First-principles data

At the optB88-vdW level, a Bi atom occupying an As lattice site (BiAs) in TaAs [I41md] (1 of 18 replaced) (remark: doubtful: it includes the strain energy of another functional's geometry) shows a substitution energy of 2.81 eV. At the PET-OMat-S (machine-learned potential) level, a Sn atom occupying a Pb lattice site (SnPb) in PbCuYS3 [Pnma] (1 of 8 replaced) shows a substitution energy of 0.40 eV. At the DFT (PBEsol) level, a vanadium atom occupying a Ti lattice site in Al2Cu2Pd2TiZr [P-4m2] (1 of 4 replaced) shows a substitution energy of 1.13 eV. According to PET-MAD-S 1.6 (machine-learned potential), a P atom occupying a B lattice site (PB) in Mn2B [I4/mcm] (1 of 8 replaced) has a substitution energy of 0.52 eV. At the HSE06 hybrid DFT level, a S atom occupying a Se lattice site (SSe) (site 2 of 5) in ZnCd5Se5Te [P1] (1 of 10 replaced) (remark: doubtful: it includes the strain energy of another functional's geometry) shows a substitution energy of 0.03 eV. At the DFT-LDA level, a W atom occupying a Sn lattice site (WSn) in NaCl-type SnTe (1 of 16 replaced) (remark: doubtful: it includes the strain energy of another functional's geometry) shows a substitution energy of 3.85 eV. At the DFT (PBEsol) level, a Mn atom occupying a Ti lattice site (MnTi) in Cr4TaTi [F-43m] (1 of 4 replaced) shows a substitution energy of 1.37 eV. According to HSE06 hybrid DFT, As substituting for S in KScS2 [R-3m] (1 in 14) (remark: doubtful: it includes the strain energy of another functional's geometry) has a substitution energy of 3.44 eV. At the r2SCAN meta-GGA level, a Re atom occupying an Au lattice site (ReAu) in L12 Cu3Au [Pm-3m] (1 of 8 replaced) shows a substitution energy of 1.96 eV. According to MS-PBEl, Zr substituting for Ti (8-fold site) in Ti5Rh3 [P63/mcm] (1 in 20) (remark: doubtful: it includes the strain energy of another functional's geometry) has a substitution energy of 0.54 eV. According to DFT (PBEsol), In substituting for Ta (site 1 of 2) in 6R-TaS2 [R3m] (1 in 8) (remark: doubtful: it includes the strain energy of another functional's geometry) has a substitution energy of 3.29 eV. According to DFT (PBEsol), a Sn atom occupying a Ga lattice site (SnGa) (next to 4 N) in Al2Ga3N4P [Cm] (1 of 9 replaced) has a substitution energy of 2.43 eV. According to HSE06 hybrid DFT, a Ni atom occupying a Pd lattice site (NiPd) (4-fold site) in Pd2BaP2 [Cmme] (1 of 12 replaced) (remark: doubtful: the cell isn't fully relaxed) has a substitution energy of 0.39 eV. At the DFT (PBEsol) level, Si substituting for Ga (5-fold site) in Ga2O3 [R3m] (1 in 14) (remark: doubtful) shows a substitution energy of -1.17 eV. According to r²SCAN+SOC, a Bi atom occupying an As lattice site (BiAs) (next to 3 Ga and 1 In) in GaInAs2 [Pmm2] (1 of 12 replaced) has a substitution energy of 1.10 eV. According to r2SCAN meta-GGA, a Sn atom occupying a Bi lattice site (SnBi) in BiAgF4 [I41md] (1 of 4 replaced) has a substitution energy of 0.51 eV.